First-principles data

- Al2(CN2)I4 [C2/m]: r²SCAN+D4 field gradient Vzz at N -3.29 10²¹ V/m², asymmetry η of the gradient at N 0.61, frequency of ¹⁴N's highest NQR line 1.465 MHz